Computed values

We ran HSE06 ΔSCF on r2SCAN+rVV10 geometries on an N atom (bonded to H and 2 Si, and to Hf of the surface; donating an H bond to O) of intact adsorbed SiMe3(NHSiMe3) on OH-terminated m-HfO2(-111) (terminal OH: 2.3 nm⁻², bridging OH: 2.3 nm⁻²) (coverage 0.76 per nm²) (remark: not checked against measurements) and found that its core-level N 1s binding-energy shift (relative to N bonded to H and 2 Si in gaseous SiMe3(NHSiMe3)) is 0.15 eV.

We ran PBEsol ΔSCF on r2SCAN geometries on the point defect Sb(Si) in β-Si3N4 (P63/m) (charge -1, atom: N with 2 Si at 1.62 Å, 1.8 Å from the defect) (remark: such values missed their lab check) and found that its N 1s binding energy shift with respect to the corresponding site in the pristine bulk is -2.92 eV and its ΔEB(N 1s) relative to the perfect-crystal N site average is -3.21 eV.

We ran HSE06 ΔSCF on r2SCAN+rVV10 geometries on an N atom (in C4H12NSi; bonded to 2 C and Si; accepting an H bond from O) of the adsorbed product of the step O-H* + SiH2(NEt2)2 → O-SiH2(NEt2)* + HNEt2 on SiO2(101) (α-cristobalite, single SiOH: 4.9 nm⁻²) (coverage 0.61 per nm²) (remark: not checked against measurements; the product may have lower forms) and found that its core-level N 1s binding-energy shift (relative to N bonded to 2 C and Si in gaseous SiH2(NEt2)2) is 0.93 eV.

We ran PBEsol ΔSCF on r2SCAN geometries on a Mg(Ga)-B(Ga) pair in hexagonal GaN (charge -1, atom: N with 1 B at 1.59 Å, 2 Ga at 1.96 to 1.97 Å and 1 Mg at 2.09 Å, 1.6 Å from the defect) (remark: such values missed their lab check) and found that its change in nitrogen 1s binding energy from its perfect-crystal value is -0.76 eV.